DFT results

gaseous AsOF3 (name: trifluorooxoarsenic) was studied in PBE0-D3(BJ)//ωB97X-D3(BJ) (remark: not checked against measurements), where its vertical IP equals 12.78 eV, its first adiabatic ionization energy equals 12.02 eV, its EA_vert equals 0.56 eV, its AEA equals 2.17 eV and its VDE of the anion equals 4.29 eV.
Within B2GP-PLYP-D3(BJ)//ωB97X-D3(BJ), gaseous Cu(OH)(Me-amd) (name: (N,N'-dimethylacetamidinato)(hydroxo)copper) (remark: not checked against measurements) is found to have a vertical IP of 7.84 eV and a vertical detachment energy of the rearranged negative ion of 3.07 eV.